Calculated properties

amorphous InGaZnO4 (cooled at 3 K/ps), O atom (neighbours Zn at 1.84 Å (which has 4 O), Zn at 1.91 Å (4 O), In at 2.03 Å (5 O); 2.3 Å from the defect) at an O vacancy holding one H (charge -1; as H on metal; the missing O was bonded to 2 In and 1 Zn; nearest metals In at 1.8 Å, In at 1.8 Å, Zn at 2.0 Å, Ga at 3.0 Å and Ga at 3.4 Å) / r²SCAN ΔSCF (remark: not checked against measurements; a learned potential made the glass; metals trap two of the electrons, and in HSE06 such forms are almost never as stable as charge +1; without the cell's charged background, about 0.2 eV higher per unit of positive charge) / O 1s core-level binding energy shift relative to the O average in the defect-free film: -0.91 eV
hydroxylated α-cristobalite SiO2(101) with 4.9 single silanols per nm², reaction Hf-O-H* + AlMe3 → Hf-O-AlMe2* + CH4 (next cycle's ligand exchange; following O-H* + HfCl4 → O-HfCl3* + HCl and then O-HfCl3* + H2O → O-HfCl2(OH)* + HCl and then O-HfCl2(OH)* + H2O → O-HfCl(OH)2* + HCl and then O-HfCl(OH)2* + H2O → O-Hf(OH)3* + HCl; the grafted Hf is bonded to one O and one OH of the surface), 1.63 nm² surface cell / HSE06-D3(BJ)//r²SCAN+rVV10 (remark: not checked against measurements) / adsorption energy before reaction, E(adsorbed) − E(separated): -1.52 eV / ΔE_rxn from the separated reactants to the separated products: -2.19 eV / best-site reaction energy including product desorption, from separated reactants to separated products (best of the sites found): -2.47 eV / reaction energy from separated reactants to adsorbed products, before desorption: -2.32 eV / energy required to desorb the gaseous product: 0.13 eV